DFT results

[r2SCAN] B3 C2 Ga1 Rh4 Y2 (Amm2) (remark: doubtful: the cell and its end members may not have kept one structure): energy of mixing from YRh2B2C and YRh2Ga2C in the I4/mmm structure = 57.66 meV/atom